Computed values

When ordered Ba0.75Ca0.25Se [Cmmm] is calculated with GLLB-SC, the harmonic mean of the directional hole effective masses is 0.547 m0.
We ran r2SCAN on Bi3Pd2Fe2Zr4Sb [C2] and found that its harmonic mean of the directional hole effective masses is 1.255 m0.
We ran r2SCAN on Na3TaSe4 [I-42m] (remark: doubtful) and found that its harmonic mean of the directional hole effective masses is 3.615 m0.
We ran r2SCAN+D3(BJ)-ATM on Ga5AgS4Se4 [P-42m] and found that its harmonic mean of the directional hole effective masses is 0.793 m0.
When Cs2K2ZnP2 [R-3m] is calculated with r2SCAN, the harmonic mean of the directional hole effective masses is 1.896 m0.
When B4P2AsSb [P-4m2] is calculated with MGGAC, the harmonic mean of the directional hole effective masses is 0.264 m0.
When SnGe5Se5Te [P3m1] is calculated with PBEsol (remark: doubtful: the gap is so narrow that the bands may be inverted), the harmonic mean of the directional hole effective masses is 0.187 m0.
We ran r2SCAN on Ca2SrSb2 [P-3m1] and found that its harmonic mean of the directional hole effective masses is 0.499 m0, its Voigt–Reuss–Hill shear modulus is 18.55 GPa, its Hill-averaged Young's modulus is 46.85 GPa, its elastic constant C11 is 60.13 GPa and its elastic constant C12 is 26.70 GPa.